Simulation summary

| compound | space group | case | method | remark | result |
|---|---|---|---|---|---|
| monoclinic hafnium oxide | - | tin–zirconium defect pair (Sn_Hf–Zr_Hf), charge -1, spin 1/2, about C1 symmetry, nucleus: O with 1 Zr at 2.02 Å, 1 Hf at 2.10 Å and 1 Sn at 2.10 Å, 2.1 Å from the atom with the most spin | DD-PBE0 on HSE06 geometries | this charge is never the stable one | isotropic hyperfine interaction with the oxygen-17 nucleus -77.7 MHz; anisotropic part b of the ¹⁷O hyperfine interaction (A∥ = a_iso + 2b) -9.53 MHz; nuclear quadrupole coupling constant of ¹⁷O -2.71 MHz; net unpaired spin inside the atomic Voronoi polyhedron 0.066 electrons |
| alpha-Al2O3 | R-3c | Y on Al's site next to interstitial H, charge 0, spin 1/2, about C1 symmetry, nucleus: O with 3 Al at 1.83 to 1.96 Å, 1 H at 2.00 Å and 1 Y at 2.07 Å, 2.0 Å from the atom with the most spin | DD-PBE0 on HSE06 geometries | this charge is never the stable one | isotropic hyperfine interaction with the oxygen-17 nucleus -48.1 MHz; anisotropic part b of the ¹⁷O hyperfine interaction (A∥ = a_iso + 2b) -8.34 MHz; nuclear quadrupole coupling constant of ¹⁷O 3.31 MHz; net unpaired spin inside the atomic Voronoi polyhedron 0.046 electrons |
| monoclinic zirconia | - | substitutional osmium impurity at the zirconium site, charge +3, spin 1/2, about C1 symmetry, nucleus: O with 1 Os at 1.94 Å and 3 Zr at 2.25 to 2.41 Å, 1.94 Å from the atom with the most spin | HSE06 | - | isotropic hyperfine interaction with the oxygen-17 nucleus -3.56 MHz; anisotropic part b of the ¹⁷O hyperfine interaction (A∥ = a_iso + 2b) -10.4 MHz; nuclear quadrupole coupling constant of ¹⁷O -6.43 MHz; η 0.53; net unpaired spin inside the atomic Voronoi polyhedron 0.049 electrons; local s-channel spin population (PAW-sphere projection) 0.001 electrons |